Simulation summary

| formula | space group | method | remark | energy relative to the composition-weighted average of TlFeS2 and NaFeS2 in their C2/m forms [meV/atom] |
|---|---|---|---|---|
| NaTlFe2S4 | Cm | PBEsol | not the ground state; doubtful: the cell and its end members may not have kept one structure | 24.00 |